DFT results

LAK on r2SCAN geometries gives the 16 Ga atoms in amorphous multicomponent oxide with In, Ga and Zn cations in a mole ratio of 4:2:3 (quenched sample no. 1, free of defects) (remark: such values missed their lab check; a learned potential made the glass) an overall mean magnitude of the ⁷¹Ga NMR quadrupolar coupling C_Q of 13.9 MHz, a magnitude of the ⁷¹Ga quadrupole coupling constant C_Q averaged over the 9 atoms with 4 O nearest neighbors of 13.6 MHz and a magnitude of the ⁷¹Ga quadrupole coupling constant C_Q averaged over the 7 atoms with 5 O nearest neighbors of 14.4 MHz. HSE06 on r2SCAN geometries predicts that the 12 Ga atoms in amorphous In-Ga-Zn oxide (In:Ga:Zn = 3:1:2) (defect-free, quenched sample 5) (remark: such values missed their lab check; a learned potential made the glass) has an overall mean magnitude of the ⁷¹Ga NMR quadrupolar coupling C_Q of 18.4 MHz and a magnitude of the ⁷¹Ga quadrupole coupling constant C_Q averaged over the 10 atoms with 4 O nearest neighbors of 16.8 MHz. r2SCAN with semicore states gives the 8 Ga atoms in amorphous multicomponent oxide with In, Ga and Zn cations in a mole ratio of 5:1:3 (quenched sample no. 2, free of defects) (remark: such values missed their lab check; a learned potential made the glass) an overall mean magnitude of the ⁷¹Ga NMR quadrupolar coupling C_Q of 16.1 MHz. r2SCAN meta-GGA gives the 14 Ga atoms in amorphous multicomponent oxide with In, Ga and Zn cations in a mole ratio of 3:1:1 (quenched sample no. 4, free of defects) (remark: such values missed their lab check; a learned potential made the glass) an overall mean magnitude of the ⁷¹Ga NMR quadrupolar coupling C_Q of 19.9 MHz and a magnitude of the ⁷¹Ga quadrupole coupling constant C_Q averaged over the 12 atoms with 4 O nearest neighbors of 21.2 MHz. r2SCAN with semicore states gives amorphous InGaO_x (In/Ga = 1/1) (defectless) (remark: such values missed their lab check; a learned potential made the glass) a mean size of the quadrupole coupling C_Q of ⁷¹Ga (highest of 4 quenched samples) of 18.9 MHz and a scatter (1σ) of the mean size of the quadrupole coupling C_Q of ⁷¹Ga (over 4 quenched samples) of 1.0 MHz. r2SCAN with semicore states predicts that the 18 Ga atoms in amorphous InGaO_x (In/Ga = 3/1) (quenched sample no. 2, free of defects) (remark: such values missed their lab check; a learned potential made the glass) has an overall mean magnitude of the ⁷¹Ga NMR quadrupolar coupling C_Q of 16.7 MHz, a magnitude of the ⁷¹Ga quadrupole coupling constant C_Q averaged over the 12 atoms with 4 O nearest neighbors of 17.8 MHz and a magnitude of the ⁷¹Ga quadrupole coupling constant C_Q averaged over the 6 atoms with 5 O nearest neighbors of 14.5 MHz. LAK on r2SCAN geometries gives the 18 Ga atoms in amorphous multicomponent oxide with In, Ga and Zn cations in a mole ratio of 2:1:1 (quenched sample no. 5, free of defects) (remark: such values missed their lab check; a learned potential made the glass) an overall mean magnitude of the ⁷¹Ga NMR quadrupolar coupling C_Q of 16.0 MHz and a magnitude of the ⁷¹Ga quadrupole coupling constant C_Q averaged over the 17 atoms with 4 O nearest neighbors of 16.3 MHz. r2SCAN meta-GGA predicts that the 18 Ga atoms in amorphous multicomponent oxide with In, Ga and Zn cations in a mole ratio of 1:1:2 (quenched sample no. 2, free of defects) (remark: such values missed their lab check; a learned potential made the glass) has an overall mean magnitude of the ⁷¹Ga NMR quadrupolar coupling C_Q of 15.5 MHz and a magnitude of the ⁷¹Ga quadrupole coupling constant C_Q averaged over the 16 atoms with 4 O nearest neighbors of 16.2 MHz. r2SCAN with semicore states predicts that the 24 Ga atoms in low-density amorphous InGaZnO4 (5.53 g/cm³) (quenched sample no. 3, free of defects) (remark: such values missed their lab check; a learned potential made the glass) has an overall mean magnitude of the ⁷¹Ga NMR quadrupolar coupling C_Q of 17.5 MHz, a magnitude of the ⁷¹Ga quadrupole coupling constant C_Q averaged over the 19 atoms with 4 O nearest neighbors of 17.9 MHz and a magnitude of the ⁷¹Ga quadrupole coupling constant C_Q averaged over the 5 atoms with 5 O nearest neighbors of 15.7 MHz. r2SCAN meta-GGA gives the 14 Ga atoms in amorphous In-Ga-Zn oxide (In:Ga:Zn = 2:1:2) (defect-free, quenched sample 1) (remark: such values missed their lab check; a learned potential made the glass) an overall mean magnitude of the ⁷¹Ga NMR quadrupolar coupling C_Q of 15.6 MHz, a magnitude of the ⁷¹Ga quadrupole coupling constant C_Q averaged over the 9 atoms with 4 O nearest neighbors of 14.8 MHz and a magnitude of the ⁷¹Ga quadrupole coupling constant C_Q averaged over the 5 atoms with 5 O nearest neighbors of 16.8 MHz. r2SCAN meta-GGA predicts that the 28 Ga atoms in amorphous multicomponent oxide with In, Ga and Zn cations in a mole ratio of 2:2:1 (quenched sample no. 5, free of defects) (remark: such values missed their lab check; a learned potential made the glass) has an overall mean magnitude of the ⁷¹Ga NMR quadrupolar coupling C_Q of 15.7 MHz, a magnitude of the ⁷¹Ga quadrupole coupling constant C_Q averaged over the 14 atoms with 4 O nearest neighbors of 16.9 MHz and a magnitude of the ⁷¹Ga quadrupole coupling constant C_Q averaged over the 12 atoms with 5 O nearest neighbors of 13.4 MHz. LAK on r2SCAN geometries predicts that the 60 Ga atoms in amorphous GaZnO_x (Ga/Zn = 5/1) (quenched sample no. 1, free of defects) (remark: such values missed their lab check; a learned potential made the glass) has an overall mean magnitude of the ⁷¹Ga NMR quadrupolar coupling C_Q of 16.0 MHz, a magnitude of the ⁷¹Ga quadrupole coupling constant C_Q averaged over the 29 atoms with 4 O nearest neighbors of 15.8 MHz and a magnitude of the ⁷¹Ga quadrupole coupling constant C_Q averaged over the 31 atoms with 5 O nearest neighbors of 16.1 MHz. r2SCAN with semicore states gives the 36 Ga atoms in amorphous multicomponent oxide with In, Ga and Zn cations in a mole ratio of 1:3:2 (quenched sample no. 4, free of defects) (remark: such values missed their lab check; a learned potential made the glass) an overall mean magnitude of the ⁷¹Ga NMR quadrupolar coupling C_Q of 17.7 MHz, a magnitude of the ⁷¹Ga quadrupole coupling constant C_Q averaged over the 30 atoms with 4 O nearest neighbors of 17.1 MHz and a magnitude of the ⁷¹Ga quadrupole coupling constant C_Q averaged over the 6 atoms with 5 O nearest neighbors of 20.8 MHz. r2SCAN meta-GGA predicts that the 21 Ga atoms in amorphous multicomponent oxide with In, Ga and Zn cations in a mole ratio of 1:3:6 (quenched sample no. 4, free of defects) (remark: such values missed their lab check; a learned potential made the glass) has an overall mean magnitude of the ⁷¹Ga NMR quadrupolar coupling C_Q of 15.2 MHz, a magnitude of the ⁷¹Ga quadrupole coupling constant C_Q averaged over the 16 atoms with 4 O nearest neighbors of 15.6 MHz and a magnitude of the ⁷¹Ga quadrupole coupling constant C_Q averaged over the 5 atoms with 5 O nearest neighbors of 13.8 MHz. LAK on r2SCAN geometries gives the 12 Ga atoms in amorphous multicomponent oxide with In, Ga and Zn cations in a mole ratio of 4:1:1 (quenched sample no. 1, free of defects) (remark: such values missed their lab check; a learned potential made the glass) an overall mean magnitude of the ⁷¹Ga NMR quadrupolar coupling C_Q of 17.6 MHz, a magnitude of the ⁷¹Ga quadrupole coupling constant C_Q averaged over the 6 atoms with 4 O nearest neighbors of 17.7 MHz and a magnitude of the ⁷¹Ga quadrupole coupling constant C_Q averaged over the 6 atoms with 5 O nearest neighbors of 17.5 MHz. r2SCAN meta-GGA gives the 24 Ga atoms in amorphous In-Ga-Zn oxide (In:Ga:Zn = 3:2:1) (defect-free, quenched sample 2) (remark: such values missed their lab check; a learned potential made the glass) an overall mean magnitude of the ⁷¹Ga NMR quadrupolar coupling C_Q of 17.0 MHz, a magnitude of the ⁷¹Ga quadrupole coupling constant C_Q averaged over the 16 atoms with 4 O nearest neighbors of 19.3 MHz and a magnitude of the ⁷¹Ga quadrupole coupling constant C_Q averaged over the 6 atoms with 5 O nearest neighbors of 14.3 MHz. LAK on r2SCAN geometries predicts that the 48 Ga atoms in amorphous In-Ga-Zn oxide (In:Ga:Zn = 1:4:1) (defect-free, quenched sample 1) (remark: such values missed their lab check; a learned potential made the glass) has an overall mean magnitude of the ⁷¹Ga NMR quadrupolar coupling C_Q of 16.1 MHz, a magnitude of the ⁷¹Ga quadrupole coupling constant C_Q averaged over the 30 atoms with 4 O nearest neighbors of 15.7 MHz, a magnitude of the ⁷¹Ga quadrupole coupling constant C_Q averaged over the 15 atoms with 5 O nearest neighbors of 17.9 MHz and a magnitude of the ⁷¹Ga quadrupole coupling constant C_Q averaged over the 3 atoms with 6 O nearest neighbors of 10.9 MHz. r2SCAN meta-GGA predicts that the 12 Ga atoms in amorphous In-Ga-Zn oxide (In:Ga:Zn = 1:1:4) (defect-free, quenched sample 3) (remark: such values missed their lab check; a learned potential made the glass) has an overall mean magnitude of the ⁷¹Ga NMR quadrupolar coupling C_Q of 13.8 MHz and a magnitude of the ⁷¹Ga quadrupole coupling constant C_Q averaged over the 10 atoms with 4 O nearest neighbors of 12.8 MHz.